First-principles data

MgZn<sub>2</sub>Te<sub>3</sub> (Cc), F<sub>i</sub> by r2SCAN+rVV10 → volume occupied by a single inserted F atom -0.8 Å³, total magnetic moment of the cell with one extra F atom relative to the pristine cell 0.00 μB
B2 ScZn (Pm-3m) by r2SCAN+rVV10 → bulk modulus B 85 GPa